Simulation summary

With HSE06 ΔSCF, we obtain for a Zr atom (bonded to 6 O at 2.04 to 2.26 Å; 2.3 Å from the defect's centre; 4.0 Å into the orthorhombic Hf0.5Zr0.5O2 from the interface) at an O vacancy (charge +2; 4.5 Å into the orthorhombic Hf0.5Zr0.5O2 from the interface) in a stack of interface model of orthorhombic Hf₀.₅Zr₀.₅O₂(100) on a-SiO₂ (remark: atoms' shifts narrowly missed their lab check; one small model of the interface; the alloy is an ordered stand-in) a Zr 3d chemical shift relative to the same atom in the absence of the defect of 0.40 eV.
Calculations on an aluminum–lanthanum defect pair (Al_Hf–La_Zr) in hafnium zirconate in Pc (polar orthorhombic phase, Hf and Zr in alternate (001) planes, charge -2, atom: Zr with 7 O at 1.99 to 2.32 Å, 3.8 Å from the defect) with PBEsol ΔSCF on r2SCAN geometries (remark: such values missed their lab check, which had only other elements) yield a Zr 3d core-level shift relative to the perfect crystal of -0.54 eV.
With HSE06 ΔSCF on r2SCAN geometries, we obtain for Tc on Zr's site in monoclinic ZrO2 in P21/c (charge +3, atom: Zr with 7 O at 2.04 to 2.34 Å, 4.0 Å from the defect) (remark: such values missed their lab check, which had only other elements) a Zr 3d core-level shift relative to the perfect crystal of 0.72 eV.